Computed values

Crystal, Symmetry, System, Functional, Remark, Result
YSc2InN4, No. 74, "(110) surface plane, t_film = 11.5 Å", PBEsol, -, theoretical minimum direct band gap 1.102 eV
Ga3Al5N8, No. 6, "magnesium atom occupying an aluminum lattice site (site 3 of 4), 1/10 substitution", r2SCAN, "doubtful: the moment doesn't fit the electron count, so bands are partly filled on this k-mesh", theoretical largest spacing between adjacent energy levels near the Fermi level 3.569 eV; theoretical E_LUMO − E_HOMO 0.000 eV
HgSbAs, No. 156, "(11-20) surface plane, t_film = 4.0 Å", r2SCAN, -, valence band maximum below the vacuum level 4.70 eV
In3GaTe2Se2, No. 6, "two-dimensional (2D) nanosheet, 1 monolayer", r2SCAN+D3(BJ), -, cleaving energy 0.24 J/m^2